Simulation summary

At the DFT-PBEsol level, the (11-20) surface of HfC (P63mc) (7.6 Å film) shows a work function of 3.75 eV. Experimentally, HfC (Fm-3m) has a work function of 3.4 eV.